orthorhombic SnFe4Lu2GeSi2 in Amm2 by DFT (r2SCAN) => E_f -0.38 eV atom⁻¹
rhombohedral In3ScO3 in R3 by DFT (r2SCAN) => E_f -1.99 eV atom⁻¹
rhombohedral AuCoO2 in R-3m by DFT (r2SCAN) => E_f -0.93 eV atom⁻¹
monoclinic C9S in C2/m by r2SCAN+rVV10 => E_f 0.14 eV atom⁻¹
cubic CrLi7N4 in P-43m by DFT (r2SCAN) => E_f -0.69 eV atom⁻¹
orthorhombic Al10Ni3Na7O24 in Amm2 by DFT (r2SCAN) => E_f -2.47 eV atom⁻¹
triclinic MnRhO5Se in P-1 by r2SCAN+U+rVV10 => E_f -1.19 eV atom⁻¹
triclinic TaIn2O5 in P1 by DFT (r2SCAN) => E_f -2.31 eV atom⁻¹
ScTiSbO6 in P21 by r2SCAN+rVV10 => E_f -2.87 eV atom⁻¹
trigonal Mo7ScZn24O40 in P3, spin polarisation off by DFT (r2SCAN) => E_f -1.83 eV atom⁻¹
orthorhombic NH4CuF3 in Fdd2 by r2SCAN+rVV10 => E_f -1.25 eV atom⁻¹
tetragonal CaB2H8 in P-4n2 by DFT (r2SCAN) => E_f -0.37 eV atom⁻¹
SrMg4O5 in Immm by DFT (r2SCAN) => E_f -2.88 eV atom⁻¹
monoclinic Ir5NiCo4 in P2/m by DFT (r2SCAN) => E_f 0.05 eV atom⁻¹
CdSnAs in P63mc by r2SCAN+rVV10 => E_f -0.09 eV atom⁻¹
Cr5O12 in R-3c by r2SCAN+U => E_f -1.84 eV atom⁻¹; vs measured: Cr5O12 (Pbcn): formation enthalpy = -2888.9 kJ/mol (298 K)